## *CH3CH2C(O)CHCHCHC → *CH3CH2C(O)CHCCHC + *H over Ru(0001)
harmonic transition-state theory on rev-vdW-DF2 results
remark: this method missed its lab check on barriers
log10 of the forward rate constant in s⁻¹ at 200 °C: 10.2
log10 of the forward rate constant in s⁻¹ at 300 °C: 10.8
log10 of the forward rate constant in s⁻¹ at 400 °C: 11.2
300 °C reverse rate constant per site at unit coverages, log10(k/s⁻¹): 7.8

## reaction MoCp(CO)2(NO)* + H* → Mo(CO)2(NO)* + CpH* on Mo(110) precovered with 4.6 H per nm², simulation cell of 1.75 nm² in the surface plane
harmonic transition-state theory on RPBE//rev-vdW-DF2 results
remark: the barrier may be too high, as the path starts above the reactants' lowest state; the path may rise further; only an estimate, as no saddle converged; may be too fast, as any rise to the separated fragments isn't counted; further bonds break past the saddle
log10 of the forward rate constant in s⁻¹ at 200 °C, per site at unit coverages: -20.0
log10 of the forward rate constant in s⁻¹ at 300 °C, per site at unit coverages: -13.8
log10 of the forward rate constant in s⁻¹ at 400 °C, per site at unit coverages: -9.4